1. SrZrO3 (C2/m): SevenNet-0 (machine-learned potential) formation energy -3.20 eV atom⁻¹; vs measured: SrZrO3 (Pnma): formation enthalpy = -1767.3 kJ/mol (298 K)
2. ordered Cd0.25Hg0.25Zn0.5Te0.5Se0.5 (P2, monoclinic): r2SCAN formation energy -0.54 eV atom⁻¹
3. Al5N3O3 (Pmm2, orthorhombic): PBEsol formation energy -2.08 eV atom⁻¹
4. La2AgNiSb2 (P-6m2): r2SCAN formation energy -0.89 eV atom⁻¹
5. SnNiCdSe4 (I-4, tetragonal): WC (remark: not the ground state) formation energy -0.22 eV atom⁻¹
6. WNb2TiN4 (P3m1, trigonal): PET-OMAD-S (machine-learned potential) formation energy -1.24 eV atom⁻¹
7. TlScSSe (P-6m2, hexagonal): PBEsol formation energy -1.33 eV atom⁻¹
8. NaHClBr (Cm, monoclinic): r2SCAN+D3(BJ) formation energy -1.25 eV atom⁻¹
9. ordered SnS0.4Se0.4Te0.2 (R3m, rhombohedral): r2SCAN formation energy -0.37 eV atom⁻¹
10. Ti2TaB6 (P6/mmm): PBEsol formation energy -1.03 eV atom⁻¹
11. Ti2YS (R3m): r2SCAN formation energy -0.66 eV atom⁻¹
12. ordered Mg0.25Cd0.75Se0.25Te0.75 (Pm, monoclinic): optB88-vdW formation energy -0.59 eV atom⁻¹
13. La2PtS (R-3m): HSE06 formation energy -1.73 eV atom⁻¹
14. In7NP3As3 (R3m, rhombohedral): r2SCAN formation energy -0.24 eV atom⁻¹
15. Zr2SbS (R3m, rhombohedral): PBEsol formation energy -1.22 eV atom⁻¹
16. Zr3Pt4As4 (I-42m): LDA (remark: doubtful: it includes the strain energy of another functional's geometry) formation energy -0.80 eV atom⁻¹
17. Pd3CaGe (P4mm, tetragonal): PET-OMat-S (machine-learned potential) formation energy -0.67 eV atom⁻¹
18. ZnAu6Mo (P4/mmm, tetragonal): r2SCAN formation energy 0.14 eV atom⁻¹
19. AuCsH2 (R-3m, rhombohedral): PBEsol (remark: doubtful: it relaxed to a cell whose proportions differ from the given one's by over 8%) formation energy -0.22 eV atom⁻¹
20. ordered Ba2Mg0.5Zn1.5Al (Cm, monoclinic): LDA formation energy -0.17 eV atom⁻¹
21. AuSi2P3 (Imm2): PBEsol formation energy -0.16 eV atom⁻¹
22. In3Ni2RuMg3 (P-62m, hexagonal): optPBE-vdW formation energy -0.06 eV atom⁻¹
23. AlGa2B2Sb5 (R3m, rhombohedral): PET-OMat-S (machine-learned potential) formation energy 0.22 eV atom⁻¹
24. AuZn2AlTe4 (I-42m): PET-OMat-S (machine-learned potential) formation energy -0.39 eV atom⁻¹
25. ordered ZrSb0.5P0.5 (P6_3/mmc, hexagonal): r2SCAN formation energy -1.30 eV atom⁻¹
26. YTi2Ge2 (I4/mmm): PET-OMat-S (machine-learned potential) formation energy -0.69 eV atom⁻¹
27. GaRb4I5 (I4, tetragonal): r2SCAN formation energy -1.55 eV atom⁻¹
28. Al4N3As (Pmm2): LDA (remark: doubtful: it includes the strain energy of another functional's geometry) formation energy -1.17 eV atom⁻¹
29. NiSi (Immm, orthorhombic): MACE-MPA-0 (machine-learned potential) (remark: doubtful: it relaxed to a cell whose proportions differ from the given one's by over 8%) formation energy -0.40 eV atom⁻¹; vs measured: NiSi (Pnma): formation enthalpy = -20.5 kcal/mol (298 K)
30. NbB3 (R-3m): MACE-MPA-0 (machine-learned potential) formation energy -0.43 eV atom⁻¹
31. InZnBa2 (P4/mmm, tetragonal): LAK formation energy -0.36 eV atom⁻¹
32. W3Ta2Zr (P2/m, monoclinic): PBEsol formation energy 0.04 eV atom⁻¹